DFT results

gas-phase dissociative ionization e⁻ + MoCl5(thf) → MoCl5⁺ + THF + 2 e⁻, thf: tetrahydrofuran
functional: B2GP-PLYP-D3(BJ)//ωB97X-D3(BJ)
remark: not checked against measurements
thermochemical threshold energy at 0 K: 9.85 eV

adlayer of dmbd on Al/Ru-terminated RuAl(110), 1.77 nm² cell, dmbd: 2,3-dimethylbutadiene
functional: RPBE//rev-vdW-DF2
remark: not checked against measurements
mean adsorption energy per adsorbate (negative if bound) (0.6 per nm²): -0.78 eV
mean adsorption energy per adsorbate (negative if bound) (1.1 per nm²): -0.76 eV
mean adsorption energy per adsorbate (negative if bound) (1.7 per nm²): -0.60 eV
mean adsorption energy per adsorbate (negative if bound) (2.3 per nm²): -0.48 eV
mean adsorption energy per adsorbate (negative if bound) (3.9 per nm²): 0.95 eV

tetragonal (P42/nmc) HfO2 with Sr on 3.12% of the cation sites and Ta on 6.25% of the cation sites, stress-free, one quasi-random Hf29Ta2SrO64 cell
functional: r²SCAN+rVV10
remark: not checked against measurements; the tetragonal cell is distorted, and is tetragonal only on average
Hill bulk modulus: 236 GPa
Hill shear modulus: 75 GPa

conversion of surface-bound cyclo[CCH(O)CH2CH2CCHCHCH2] to cyclo[CCH(O)CH2CH2CCHCHCH] by O adatoms, with OH* as co-product, on Rh(100)
functional: rev-vdW-DF2
C-H distance in the transition state (breaking bond): 1.45 Å
H-O distance in the transition state (forming bond): 1.19 Å
magnitude of the transition state's imaginary frequency (rigid slab): 1410 cm-1
net Bader charge on the adsorbate in the transition state: -1.36 e
zero-point correction to the forward barrier: -0.13 eV

m-HfO2(-111) surface, adsorbate-free, reaction NH3 → NH2* + H* (dissociative adsorption), 1.31 nm² cell
functional: r²SCAN+rVV10
remark: not checked against measurements
adsorption energy before reaction (negative if bound): -1.45 eV
reaction energy (from the separated reactants to the product): -0.80 eV
reaction energy (from the separated reactants to the product, at the best site found): -1.32 eV

amorphous In-Ga-O with In:Ga = 1:2, O atom (bonded to 1 In and 2 Ga at 1.82 to 2.08 Å), defect-free, quenched sample 3
functional: LAK on r²SCAN geometries
remark: such values missed their lab check; a learned potential made the glass
quadrupole coupling C_Q of ¹⁷O: 3.99 MHz

amorphous In-Zn-O with In:Zn = 1:3, O atom (bonded to 2 In and 2 Zn at 2.01 to 2.28 Å), defect-free, quenched sample 5
functional: LAK on r²SCAN geometries
remark: such values missed their lab check; a learned potential made the glass
quadrupole coupling C_Q of ¹⁷O: -1.53 MHz

(CH3)3CNH2 on Br-precovered Mo(110) (5.3 Br/nm²), 1.12 nm² cell
functional: r²SCAN+rVV10//rev-vdW-DF2
remark: the same calculation in rev-vdW-DF2 missed its lab check on clean surfaces; the layer rearranges into a higher form than its reference, and a lower one may exist
adsorption energy (negative if bound): -1.10 eV
change in adsorption energy from the clean surface (positive if weaker): 0.39 eV

cubic AlOs (space group No. 221), one He atom captured by the Os monovacancy
functional: PBEsol on rescaled r²SCAN geometries
remark: not checked against measurements
log10 of the vacancies per host atom needed to trap half of the He (100 °C): -45.9
log10 of the vacancies per host atom needed to trap half of the He (400 °C): -25.4
log10 of the vacancies per host atom needed to trap half of the He (800 °C): -15.9

amorphous In-Zn oxide (In:Zn = 1:5), O atom (bonded to 4 Zn; 3.66 Å from the defect) at an O vacancy (charge 0; the missing O was bonded to 1 In and 3 Zn; nearest metals Zn at 1.7 Å, Zn at 1.9 Å, Zn at 2.0 Å, In at 2.6 Å and Zn at 3.1 Å)
functional: r²SCAN
remark: not checked against measurements; a learned potential made the glass; it may ionize in a larger cell; with the core hole its sign may differ
initial-state O 1s binding-energy shift (relative to its element's mean in the defect-free film): 0.12 eV
initial-state O 1s binding-energy shift (relative to the same atom without the defect): 0.04 eV

trigonal divanadium nitride (space group No. 162), In_i migration
functional: r²SCAN
remark: not checked against measurements
migration barrier (within the (001) plane): 2.38 eV
upper bound on the migration barrier (in all three dimensions): 3.26 eV
solution energy at the highest saddle (against bulk In): 9.94 eV

α-AlF3(01-12) with an added AlF3 monomer, ligand transfer F* + Zn(acac)2 → acac* + ZnF(acac), which hands acac to the added Al atom (originally bonded to 5 F), 1.92 nm² cell
functional: r²SCAN+rVV10
remark: this method missed its lab check on barriers; a higher saddle may lie on the way; a lower path may exist; the barrier may be largely the molecule's release from another site; the products lie above the transition state; the saddle covers only part of the step
activation barrier (from the adsorbed state): 1.68 eV
transition-state energy (relative to the separated reactants): -0.56 eV

α-aluminium oxide, Mg-Mg pair (Mg_Al–Mg_Al), charge -1, spin 1/2, about C1 symmetry, nucleus: Al with 6 O at 1.83 to 2.01 Å, 1.83 Å from the atom with the most spin
functional: HSE06
remark: the isotropic part lacks core polarization
principal ²⁷Al hyperfine value (smallest in size): -22.6 MHz
principal ²⁷Al hyperfine value (middle in size): -25.6 MHz
principal ²⁷Al hyperfine value (largest in size): -26.4 MHz

a single V adatom on Ru(0001), with a full layer of H in fcc hollows
functional: r²SCAN+rVV10
distance to the nearest H atom (at the easiest hop's saddle): 1.82 Å
height above the clean surface's outermost atom (at the easiest hop's saddle): 0.90 Å
Bader charge (at the easiest hop's saddle): 1.03 e
magnitude of its Hirshfeld spin moment (at the easiest hop's saddle): 2.37 μB

O vacancy decorated with NH near the interface of amorphous HfO2 on amorphous In2O3, 1.3 Å into the amorphous In2O3 from interface 1
functional: TASK
remark: one site in one model; one charge is only metastable; the glass itself may hold the carrier; the passivant doesn't stay bonded at the defect; the defect moves or rebonds away from this site; a nearby site is lower; a lower state of another sort isn't counted; includes a wider rearrangement of the stack; an unsure charge correction; its depth differs with its charge; the same calculation in HSE06 missed its lab check
transition level above valence band of amorphous In2O3 (+5/+4): 2.57 eV

Mo(CH3NCH2)* → Mo* + CH3NCH2* step on a Mo3Si(110) surface terminated by Si and precovered with 17.7 Si atoms per nm², 1.35 nm² cell
functional: RPBE//rev-vdW-DF2
remark: the surface itself rearranges; the barrier may be too high, as the path starts above the reactants' lowest state; the search may have missed a lower arrangement of the layer; only an estimate, as no saddle converged
activation barrier from the adsorbed reactant: 1.44 eV

wurtzite aluminium nitride, substitutional Na on the Al site, charge 0, spin 1, about Cs symmetry, nucleus: N with 3 Al at 1.81 to 1.82 Å and 1 Na at 2.15 Å, 3.6 Å from the atom with the most spin
functional: DD-PBE0 on HSE06 geometries
isotropic ¹⁴N hyperfine coupling a: 1.14 MHz
axial ¹⁴N hyperfine coupling b (A∥ = a + 2b): 1.53 MHz
quadrupole coupling eQVzz/h of ¹⁴N: -0.39 MHz
net spin on the atom (in its Voronoi cell): 0.063 electrons

amorphous-phase In2O3, In atom (bonded to 5 O; to 6 O without the defect; 2.24 Å from the defect) at an O vacancy (charge +2; the missing O was bonded to 4 In; nearest metals In at 2.2 Å, In at 2.6 Å, In at 2.7 Å, In at 2.8 Å and In at 3.6 Å)
functional: HSE06 on r²SCAN geometries
remark: such values missed their lab check, which had only other elements; a learned potential made the glass; includes a lasting rearrangement of the glass
quadrupole coupling C_Q of ¹¹⁵In: 174 MHz

wurtzite gallium mononitride, Sc-B pair (Sc_Ga–B_Ga), in its lowest form at each charge
functional: HSE06
remark: not checked against measurements
change in formation energy at a hydrostatic volume change of -1.5% (charge 0): -151 meV
change in formation energy at a hydrostatic volume change of +1.5% (charge 0): 144 meV
change in formation energy at -2% biaxial strain in the (001) plane (charge 0): -300 meV
change in formation energy at +2% biaxial strain in the (001) plane (charge 0): 214 meV
change in formation energy at -1% strain under uniaxial stress along [100] in the most favourable orientation (charge 0): -56 meV
change in formation energy at +1% strain under uniaxial stress along [100] in the most favourable orientation (charge 0): 36 meV

α-quartz germanium oxide (space group No. 152), vacancy-P pair (V_O–P_Ge), charge -1, atom: Ge with 3 O at 1.77 to 1.79 Å and 1 Ge at 2.48 Å, 1.4 Å from the defect
functional: r²SCAN ΔSCF
remark: such values missed their lab check; less sure, as charge may have moved towards the hole
core-level Ge 2p binding-energy shift (relative to the perfect crystal): -0.78 eV
final-state (screening) part of the Ge 2p shift (relative to the perfect crystal): -0.47 eV

P42/nmc tetragonal HfO2 containing 6.25% yttrium and 3.12% tungsten on the metal sites, stress-free, one quasi-random Hf29Y2WO64 cell
functional: r²SCAN
remark: the same calculation in r2SCAN+rVV10 missed its lab check
energy relative to the polar Pca21 phase: 49.4 meV per formula unit

amorphous indium gallium zinc oxide with an atomic ratio of In:Ga:Zn = 2:1:3, O atom (bonded to 4 Zn; to 1 In and 4 Zn without the defect; 2.83 Å from the defect) at interstitial H (charge -1; as a hydroxyl; nearest metals Ga at 2.3 Å, In at 2.7 Å, Zn at 2.7 Å, In at 2.9 Å and In at 3.0 Å)
functional: r²SCAN
remark: not checked against measurements; a learned potential made the glass; the structure isn't a minimum in HSE06; it may ionize in a larger cell; metals trap two of the electrons, and in HSE06 such forms are almost never as stable as charge +1; without the cell's charged background, about 0.2 eV higher per unit of positive charge; with the core hole its sign may differ
initial-state O 1s binding-energy shift (relative to its element's mean in the defect-free film): 0.46 eV
initial-state O 1s binding-energy shift (relative to the same atom without the defect): -0.31 eV

Nb3Al (space group Pm-3n), free-standing 1.76 nm thick (100) film, 13 atomic layers, both faces Al/Nb-terminated, 300 K, current along the less conductive in-plane <100> axis
functional: r²SCAN
remark: not checked against measurements; magnetic here, unlike the bulk, perhaps spuriously; functionals differ widely on its moments
ballistic conductance per width: 8.96 G₀/nm
ballistic conductance per cross-sectional area: 0.395 ×10¹⁵ S/m²
ratio to the bulk's ballistic conductance per area: 0.410
ratio to the bulk's conductivity (at the same constant relaxation time): 0.246
share of the ballistic conductance in the better-conducting spin channel: 50 %

cubic gallium(III) antimonide (space group No. 216), in tension along [100], other stresses relaxed
functional: r²SCAN
transverse strain (along [010], at 15% tensile strain): -3.2 %
transverse strain (along [010], at 17.5% tensile strain): -3.5 %
transverse strain (along [010], at 20% tensile strain): -3.8 %
transverse strain (along [010], at 22.5% tensile strain): -4.3 %
transverse strain (along [010], at 25% tensile strain): -4.8 %
transverse strain (along [010], at 27.5% tensile strain): -5.2 %